Simulation summary

the (201)[010] symmetric tilt grain boundary in β-Sn by DFT-PBEsol (remark: the same calculation in r2SCAN missed its lab check; a lower structure may exist; may depend on the cell's size; the boundary is a wide layer; sensitive to the k-points) => grain-boundary energy, γGB 0.220 J m-2
gas-phase reaction Ir(hfac)(chd) + NH3 → Ir(NH2)(chd) + Hhfac, chd: 1,3-cyclohexadiene, hfac: hexafluoroacetylacetonato by r2SCAN-D4//PBE0-D3(BJ) (remark: not checked against measurements) => 298 K reaction enthalpy 122.6 kJ mol⁻¹
polar Pca2₁ Hf0.5Zr0.5O2 containing Sb on 18.8% of cation sites together with compensating O-site vacancies on 4.69% of O sites, cell and ions relaxed to zero stress, single Hf13Zr13Sb6O61 SQS cell by DFT-HSE06 => one third of the trace of the static dielectric tensor at fixed strain 25.8, long-axis (a) static dielectric constant, strain-clamped 23.1, static relative permittivity εr along the b axis at constant strain 26.6, κ along the polar axis c (static, fixed strain) 27.6
Si(100)-(2×1) with H-Si-Si-H surface dimers, reaction Si-H* + Hf(NEtMe)4 → Si-NEtMe* + HfH(NEtMe)3 (ligand's swap with surface hydrogen), 1.18 nm² supercell by r2SCAN+rVV10 (remark: not checked against measurements) => pre-reaction adsorption energy, negative when bound -0.83 eV, ΔE_rxn from the separated reactants to the separated products 0.43 eV, ΔE_rxn from the separated reactants to the adsorbed products, prior to desorption -0.42 eV, energy cost of desorbing the gaseous product from the surface 0.85 eV